{"formula": "third intermediate in the aqueous cleavage of the Si-O bond of Si(OH)3-OAl(OH)3⁻ (a cluster model of a silicate of Al) by HF with H3O⁺", "case": "3 further explicit waters, etchant at 1 mol/L, its parts already together, associative path; at this point: adduct", "xc": "ωB97M-V/SMD//B3LYP-D4", "Wiberg bond index (WBI) for the Si-O bond to the departing group": 0.45, "intrinsic atomic orbital partial charge on the central silicon atom [e]": 1.94, "partial charge on the leaving oxygen from intrinsic atomic orbital analysis [e]": -0.88, "Si-F Wiberg bond order (new bond)": 0.51}
{"formula": "zinc-blende InP", "sg": "#216", "case": "boron interstitial (Bᵢ), charge +1, defect conc. 1E20 cm-3, w/o free-carrier scattering", "xc": "PBEsol (partly with r2SCAN force constants) + T-matrix and Boltzmann transport", "remark": "the same calculation in r2SCAN missed its lab check on dopants that give free carriers; the defect's scattering is probably a little low", "phonon thermal conductivity at 300 K including only the defect's force-constant perturbation and not its mass [W m-1 K-1]": 17.3}
{"formula": "the reaction SiClI3* → SiI3* + Cl* on Si-terminated CoSi2(111)", "xc": "r2SCAN+rVV10//rev-vdW-DF2", "remark": "not checked against measurements", "surface reaction energy ΔE, each adsorbate in its own cell [eV]": -1.25}
{"formula": "NH₂/NH-terminated amorphous Si₃N₄ (4.3 NH₂/nm², 4.3 NH/nm²)", "case": "reaction MoOF4 → MoOF3* + F* at a full inhibitor layer of acetylacetone (enol) (bound by Hacac + NH2* → C5H7O2* + NH3; 3.4 per nm²), less one molecule per cell,, simulation cell cross-section 1.16 nm²", "xc": "HSE06-D3(BJ)//r2SCAN+rVV10", "remark": "not checked against measurements; an unconfirmed saddle; its edge-sharing tetrahedra may be unusually reactive; one patch of a glass that a learned potential made; other bonds change too; the slab has a lower form", "transition-state energy relative to the separated reactants [eV]": 0.90, "activation barrier from the adsorbed state [eV]": 2.04, "ΔETS = ETS(with inhibitor) − ETS(without inhibitor), best site on each surface [eV]": 1.31}
{"formula": "Si(NHSiH₃)₂F-NHSiH₃ + HCl reaction in water (Si–N bond breaking, silicon nitride cluster model)", "case": "associative mechanism, 3 additional explicit waters, preformed etchant complex at 1 mol/L", "xc": "PBE0-D3(BJ)/SMD//B3LYP-D4", "remark": "this method missed its lab check; ωB97M-V's Si-N barriers are far below those from measured etch rates", "largest free energy barrier at 25 °C measured from the reactants or any preceding on- or off-pathway minimum [kJ mol⁻¹]": 84.2, "log10(k_Eyring/s⁻¹) per bond at 25 °C with 1 mol/L pre-associated etchant": -2.0}
{"formula": "bulk NiCl₂ crystal", "sg": "R-3m", "case": "etch reaction NiCl2(s) + 2 CH3SH(g) → Ni(SCH3)2(g) + 2 HCl(g)", "xc": "ωB97M-V//r2SCAN+rVV10", "remark": "only r2SCAN+rVV10 has a lab check's verdict; another spin state is close in energy", "overall reaction energy per atom removed [eV]": 3.61}
{"formula": "diamond cubic Si", "case": "carbon-sulfur pair (CSi–SSi), charge +1, spin 1/2, about C3v symmetry, nucleus: Si with 4 Si at 2.35 to 2.36 Å, 5.53 Å from the atom with the most spin, mean of 3 alike", "xc": "PBEsol on HSE06 geometries", "remark": "sensitive to the k-mesh; rough, as it's sensitive to the k-mesh; the isotropic part lacks core polarization", "²⁹Si a_iso [MHz]": -4.62, "anisotropic ²⁹Si hyperfine constant b (A∥ = a + 2b) [MHz]": -1.26}
{"formula": "gas-phase dissociation AlCl(NMe3) → AlCl + NMe3", "xc": "CCSD(T)//ωB97X-D3(BJ)", "remark": "not checked against measurements", "bond dissociation energy at 0 K [eV]": 0.65}